DFT results

r²SCAN+rVV10 predicts that a shorted capacitor of wurtzite Al0.67Sc0.33N (0001) on Mo(110) and under Ti-ended TiN(111) (8 cation planes thick, ordered alloy with zigzag chains of the rarer cation, bcc Mo and rock-salt TiN strained to fit the film, abrupt single-domain model, polarized toward the top interface) (remark: not checked against measurements; the top electrode is strained by up to 5.6%) has an out-of-plane polarization at the film center normalized to the bulk value of 104 %.
r²SCAN+rVV10 gives a short-circuited metal-insulator-metal stack of hexagonal wurtzite GaN(0001) with NbO₂-terminated SrNbO₃(001) on both sides (film of 8 cation planes, electrodes of cubic perovskite SrNbO₃ strained to match it, single polarization domain) (remark: not checked against measurements; an interface reacted) an out-of-plane polarization at the film center normalized to the bulk value of 100 %.
r²SCAN+rVV10 gives FE KNbO₃ (tetragonal, P4mm, (001) orientation) contacted on both sides by VN(001) electrodes shorted together (16 cation planes thick, ending in NbO2 below and KO above, rock-salt VN strained to fit the film, started as one domain, polarized away from the top interface) (remark: not checked against measurements; carriers spilled into the film in r2SCAN+rVV10, so barriers and fields reflect a pinned band edge, not the interface) an out-of-plane polarization at the film center normalized to the bulk value of 98 %.
r²SCAN+rVV10 predicts that (0001)-oriented wurtzite-type Zn₀.₆₇Mg₀.₃₃O between N-terminated WN(0001) electrodes at zero bias (film thickness: 8 cation planes, alloy order: zigzag minority-cation chains, electrodes: NiAs-type WN strained to the film, interfaces: abrupt, single domain) (remark: not checked against measurements; an electrode reconstructed; carriers spilled into the film in r2SCAN+rVV10, so barriers and fields reflect a pinned band edge, not the interface) has an out-of-plane polarization at the film center normalized to the bulk value of 97 %.